Simulation summary

r2SCAN predicts that tetragonal Zr2CuSb3 [P-4m2] has a density of 7.62 g/cm3, a formation energy ΔEcp relative to the most competing phases of 64 meV atom⁻¹ and a density of states at the Fermi level of 0.45 per eV per atom. AMSET without the carriers' screening of phonons (r²SCAN's bands fitted to HSE06's, with spin-orbit coupling) gives rock-salt MgS [Fm-3m] a Fröhlich scattering fraction for holes in the impurity-free crystal at 900 K of 94 %, an AMSET p-type PF_best/PF_worst at 900 K and the optimal doping for the best axis of 1.0, a doping-optimised p-type AMSET power factor along the most favourable axis at 900 K of 13.8 μW/(cm K²), an AMSET-predicted p-type electrical conductivity at a carrier density of 10¹⁹ cm⁻³ and T = 900 K of 4 S/cm and an AMSET-calculated mobility at 900 K for a hole concentration of 10¹⁹ cm⁻³ of 2 cm²/Vs.